DFT results

Cd-doped m-HfO2 (P21/c), 9.38 cat% Cd, with 4.69% compensating O vacancies, stress-free, one quasi-random Hf29Cd3O61 cell by PBEsol (remark: not checked against measurements) -> total energy relative to the ferroelectric orthorhombic phase (Pca21) -32.8 meV per formula unit
bare Mo(110), reaction HfCl4 → HfCl4* (between the inhibitors) at a full inhibitor layer of trimethoxy(propyl)silane (bound by Si(nPr)(OMe)3 → SiC5H13O2* + CH2O* + ½ H2; 2.0 per nm²), 1.54 nm² cell by optB88-vdW//r²SCAN+rVV10 (remark: not checked against measurements; the inhibitors move aside, over an unknown barrier; the top may be a constrained point on the way into the layer) -> transition-state level, with the zero of energy at the separated reactants -0.02 eV, energy barrier with respect to the adsorbed state 0.60 eV
orthorhombic Hg2K [Imma], r2SCAN structure, axes a < b < c by r²SCAN + SOC + Boltzmann transport with a constant relaxation time (remark: the same calculation in r2SCAN missed its lab check on Hall coefficients for a constant mean free path) -> ordinary R_H at 295 K (H ∥ a, low-field limit, negative if electron-like) -4.09 ×10⁻¹⁰ m³/C, ordinary Hall effect (OHE) coefficient in a weak b-axis magnetic field at 295 K (negative for electrons) -1.97 ×10⁻¹⁰ m³/C, ordinary part of the weak-field Hall coefficient at 295 K for H//c (R_H < 0 if electron-like) -2.39 ×10⁻¹⁰ m³/C, ordinary ⟨R_H⟩ (295 K, B → 0, orientation average) -2.82 ×10⁻¹⁰ m³/C
an O vacancy in amorphous InGaZnO4 of low density (5.53 g/cm³), 168-atom sample no. 3 by HSE06 (remark: a learned potential made the glass; not checked against measurements; the RPA puts such levels lower in energy) -> E_C − ε(+2/0) with each charge state at its lowest-energy site -0.06 eV
SiF3 adsorbed on Si-terminated TaSi2(10-12) by rev-vdW-DF2 (remark: this method missed its lab check) -> formation energy w.r.t. HF(g) + SiH4(g) + H2(g) -4.45 eV
dried a-SiO2 slab with a free OH coverage of 1.4 nm⁻² and strained Si exposed at the surface, O atom (in CH3O; bonded to C, and to Si of the surface; accepting an H bond from O) of reacted Hf(OMe)4 (split into C3H9HfO3 (on O and Si) and CH3O (on Si)), coverage 0.69 per nm² by r²SCAN+rVV10 (remark: one small patch, and a learned potential made the glass; the surface is metastable, as it has a lower form; other products may be lower) -> length of the O–C bond 1.44 Å, d(O–Si_surf) 1.63 Å, H···A hydrogen-bond length (accepted from O) 1.97 Å, height above the topmost non-hydrogen atom of the adsorbate-free surface -0.4 Å
HexSH adsorbed on Ru(0001), with a quarter layer of O in hcp hollows (2×2), coverage 0.99 per nm², intact by rev-vdW-DF2 (remark: not checked against measurements) -> adsorption energy, defined as E(adsorbate/surface) − E(surface) − E(free adsorbate) -1.93 eV
rock-salt phase of Al0.67Sc0.33N containing 18.8 at.% Zn (cation basis) with a compensating N-site vacancy fraction of 6.25%, stress-free, one quasi-random Al23Sc16Zn9N45 cell by PBEsol (remark: not checked against measurements) -> lattice constant a 4.264 Å
a-HfO2 with 6.7 F/nm², (dimethylamino)trimethylsilane adsorbed, 1.19 nm² cell by transition-state theory on HSE06-D3(BJ)//r²SCAN+rVV10 (remark: not checked against measurements; one patch of a glass that a learned potential made; the slab has a lower form) -> Arrhenius activation energy of molecular desorption at 250 °C 1.52 eV, log10[k_des,mol (s⁻¹)] at 150 °C 1.2, log10[k_des,mol (s⁻¹)] at 250 °C 4.7, log10[k_des,mol (s⁻¹)] at 350 °C 7.1, log10[k_des,mol (s⁻¹)] at 450 °C 8.7
Cu2O(100) with 5.6 bridging OH per nm² (a model of copper's native oxide), reaction [C4H9S]* + Ru(tmm)(CO)3 → [C4H9S]Ru(tmm)(CO)2* + CO (Ru(tmm)(CO)3 = tricarbonyl(trimethylenemethane)ruthenium) at a full inhibitor layer of butanethiol (bound by BuSH + OH* → C4H9S* + H2O; 5.6 per nm²), less one molecule per cell,, 1.43 nm² cell, gas at 10 Pa by transition-state theory on r²SCAN+rVV10 (remark: not checked against measurements; from a constrained structure, not a true saddle; the final products' energy is unknown; with estimated vibrations) -> log10 of the site-normalized net reaction rate in s⁻¹ at 150 °C, with competing channels neglected -43.5, log10 of the site-normalized net reaction rate in s⁻¹ at 250 °C, with competing channels neglected -35.4, log10 of the site-normalized net reaction rate in s⁻¹ at 350 °C, with competing channels neglected -29.9
SiBrCl* dissociation to SiCl* and Br* on C54-phase TiSi2(131) with mixed Si/Ti termination (indexed with a < b < c) by optB88-vdW//rev-vdW-DF2 (remark: the same calculation in rev-vdW-DF2 missed its lab check; further bonds break past the saddle; the top lies below the separated reactants or products) -> intrinsic activation energy of the surface step, from the adsorbed reactant -0.01 eV
antipolar Pbca phase of HfO2 with Y and Ta substituted on 6.25% and 6.25% of the cation sites, respectively, stress-free, one quasi-random Hf28Y2Ta2O64 cell by HSE06 on r²SCAN+rVV10 geometries (remark: not checked against measurements) -> highest occupied level relative to that of the polar Pca2_1 phase, aligned at the anions -0.12 eV, E_CBM − E_CBM(polar Pca21 phase), aligned at the anions -0.10 eV
electron-induced dipolar dissociation of gaseous SnFI2 into I⁻ and SnFI⁺ by ωB97M-V//ωB97X-D3(BJ) (remark: not checked against measurements) -> thermochemical threshold at 0 K 6.93 eV
cubic Au [Fm-3m], substitutional Mg by r2SCAN -> defect relaxation volume (216-site supercell) -1.1 Å³, shortest defect–Au distance 2.89 Å, net atomic charge of the Mg defect atom from Bader analysis 1.66 e
gaseous Ni(MeCp)F⁻, anion of: fluoro(methylcyclopentadienyl)nickel by ωB97M-V//ωB97X-D3(BJ) -> spin multiplicity of the ground state 2
isolated neutral Sc–Au atom pair, lowest electronic state found, relative to the separate atoms by scalar-relativistic ωB97M-V (remark: not checked against measurements) -> E_int at R = 0.3 Å 9374.3 eV, E_int at R = 0.35 Å 6286.8 eV, E_int at R = 0.4 Å 4320.7 eV, E_int at R = 0.45 Å 3046.0 eV, E_int at R = 0.5 Å 2207.0 eV, E_int at R = 0.6 Å 1234.6 eV
hafnon (HfO4Si), N replacing O, charge +2, spin 1/2, about C1 symmetry by HSE06 (remark: a lower, rearranged state exists) -> total hafnium spin population 0.00 electrons, total nitrogen spin population 0.80 electrons, total oxygen spin population 0.19 electrons, total silicon spin population 0.01 electrons
H-terminated Si(110) (one H per surface Si atom), etch step (*Si)(*SiH)2SiF + HCl(g) → (*Si)(*SiH)SiClF + *SiH2 (HCl breaking the Si-Si chain bond), 1.25 nm² cell by HSE06-D3(BJ)//r²SCAN+rVV10 with a CCSD(T) cluster correction (remark: not checked against measurements) -> E_ads = E(surface + reactant) − E(surface) − E(reactant) -0.21 eV, ΔE (separated reactants → product) 0.13 eV
amorphous phase of In-Ga-Zn-O with 5:1:3 cation stoichiometry, O atom (bonded to 3 In; 3.58 Å from the defect) at interstitial H (charge -1; as a hydroxyl; nearest metals Zn at 2.7 Å, In at 2.8 Å, In at 2.8 Å, In at 2.8 Å and Zn at 2.9 Å) by HSE06 on r²SCAN geometries (remark: such values missed their lab check; a learned potential made the glass; it may ionize in a larger cell; metals trap two of the electrons, and in HSE06 such forms are almost never as stable as charge +1; includes a lasting rearrangement of the glass) -> electric quadrupole coupling constant C_Q of the O-17 nucleus 5.10 MHz
gas-phase dissociation RuCpMe⁻ → RuCp + CH3⁻ by ωB97M-V//ωB97X-D3(BJ) (remark: not checked against measurements; a ground state's spin is unsure) -> energy change on dissociation at 0 K 3.21 eV
Si-O bond breaking by H3PO4(aq) plus H3O⁺(aq) in SiO2 modeled as a Si(OH)2F-OSi(OH)3 cluster, 3 further explicit waters, etchant at 1 mol/L, its parts already together, associative path by ωB97M-V/SMD//B3LYP-D4 (remark: this method missed its lab check) -> electronic energy of the post-reactive complex measured from the reactants at infinite separation -49.0 kJ/mol
Al-doped anatase TiO2 with 2 Al substituting for Ti and 1 oxygen vacancy per 12 formula units, one quasi-random cell, stress-free, space group P1, the ideal anatase cell's axes a ≤ b by PBEsol (remark: the same calculation in r2SCAN+rVV10 missed its lab check) -> frequency of the a-polarised soft phonon 273 cm^-1, frequency of the soft mode polarized along b 116 cm^-1, soft-mode frequency ω_s in the c direction 362 cm^-1, soft-mode share of the a-axis lattice permittivity 0.12, fraction of the b-axis ionic permittivity due to the soft mode 0.23, soft-mode fraction of the ionic dielectric constant along c 0.10
Sc-substituted wurtzite GaN (41.7% cation-site substitution), (0001) film at +2% biaxial strain, one quasi-random Ga28Sc20N48 cell, uniform polarization reversal through the layered hexagonal structure by PBEsol -> spontaneous polarisation along c, taken as half the switched charge 98.2 μC/cm2
R-type MoSe2 homobilayer switching from AbA BcB to AbA CaC stacking by interlayer sliding, at -2% biaxial strain, sites lettered from the bottom, anions in capitals by LDA (remark: the same calculation in r2SCAN+rVV10 missed its lab check) -> shear domain wall width (Frenkel-Kontorova model) 3.84 nm